Compound; Symmetry; Method; Remark; Average volume per atom [Å^3/atom]
Gd₃Te₂Se; No. 164; PET-OMat-S (machine-learned potential); not the ground state; 29
Sc₄Y₃N₇; No. 160; PET-OMat-S (machine-learned potential); -; 13